DFT results

regular Ge-Ge bond plus O near the nitrided-GeO2-on-Ge(001) interface, 1.1 angstroms inside the germanium from interface 2 by HSE06 hybrid DFT (remark: one site in one model; one charge is only metastable; the defect moves or rebonds away from this site; its rebonding leaves an atom further out short of a bond; this method missed its lab check) => (+2/0) charge transition level above the Ge VBM -0.46 eV
H interstitial near the Ge(001) interface with HfO2, 0.2 Å into the Ge from interface 1, the upper (001) face of Ge against HfO2, bonded to 1 O at charge +1, bonded to 1 O at charge -1 by HISS (remark: one site in one model; one charge is only metastable; includes a wider rearrangement of the stack; its rebonding leaves an atom further out short of a bond; the same calculation in HSE06 missed its lab check) => (+1/0) charge transition level above the Ge VBM 3.45 eV
germanium vacancy (V_Ge) in the vicinity of the Ge(001)-Al2O3 interface, Ge region, 4.7 Å from its upper (001) boundary with Al2O3 (interface no. 1), 4 Ge in the site's first coordination shell by TASK (remark: one site in one model; one charge is only metastable; not converged with the cell's size; the same calculation in HSE06 missed its lab check) => (+1/0) charge transition level above the Ge VBM -0.43 eV, (0/-2) charge transition level above the Ge VBM -0.02 eV, (-1/-2) charge transition level above the Ge VBM -0.09 eV
V_Si near the interface of a pseudomorphic Ge film on Si(001), 2.1 Å into Si from interface 1, 4-fold Si-coordinated site by TASK (remark: one site in one model; the defect moves or rebonds away from this site; a nearby site is lower; the same calculation in HSE06 missed its lab check) => (-1/-2) charge transition level above the Ge VBM 0.05 eV